compound; symmetry; functional; result
rock-salt AlP; Fm-3m; BLYP; "electronic density of states near the Fermi level (within about 0.2 eV) 0.391 states/eV per atom; average Fermi velocity 6.022 10⁵ m/s; E − E_ZB 495.5 meV/atom"
BaCuAlSi2; I-4m2; HSE06; electronic density of states near the Fermi level (within about 0.2 eV) 0.152 states/eV per atom